Calculated properties

| crystal | symmetry | system | method | remark | result |
|---|---|---|---|---|---|
| Ga₂Sr₃P₄ | C2/c | In_{Ga}, 1 in 8 | vdW-DF3-opt1 | doubtful: it includes the strain energy of another functional's geometry | ΔE_sub 0.43 eV |
| PdNi2Zn3 | P4/mmm | (110) surface, 3.9 Å film | GAM | - | work function φ 4.27 eV |
| Zn₂CdMgSe₄(010) slab | Cm | 10.3 Å film | r²SCAN+D3(BJ)-ATM | - | electron affinity (EA) 3.77 eV |
| MgZnIn | P-6m2 | (11-20) surface, 11.6 Å film | r²SCAN | - | DOS near E_F (about ±0.2 eV) 0.375 states/eV per atom |
| In₂CuNi₂ | P3m1 | - | r²SCAN+rVV10 | - | V/N 15.6 Å³ per atom |
| Ca₃PClBr₂ | P4/mmm | - | PET-OMAD-S (machine-learned potential) | - | V/N 27.1 Å³ per atom |
| Ba₄SbTe₂Br | I4/mmm | neutral V_{Sb}, 40-atom cell, from the pure elements | SevenNet-0+D3(BJ) (machine-learned potential) | - | ΔE_f 1.24 eV |
| La₂Se₃(0001) slab | R-3c | 13.0 Å film | DFT-LDA | doubtful: it includes the strain energy of another functional's geometry | E_surf 0.29 J m-2 |
| Ni₃Si | Pm-3m | Ir_{Ni}, 1 in 24 | optB86b-vdW | doubtful: it includes the strain energy of another functional's geometry | ΔE_sub 0.47 eV |
| Mg3RhCu2 | P4/mmm | (110) surface, 4.4 Å film | r²SCAN | - | DOS near E_F (about ±0.2 eV) 0.531 states/eV per atom |
| Zr₃HfSe₄Te₄ | Cm | Sb_{Te} (site 4 of 4), 12.5% Sb | HSE06+D3(BJ) | - | DOS near E_F (about ±0.4 eV) 0.152 states/eV per atom |
| CuAgScY | P4mm | - | optB86b-vdW | - | DOS near E_F (about ±0.4 eV) 0.865 states/eV per atom |